Computed values

Calculations on Al$_{8}$W (I4/mmm) with MN12-L yield an electronic density of states near the Fermi level (within about 0.2 eV) of 0.469 states/eV per atom.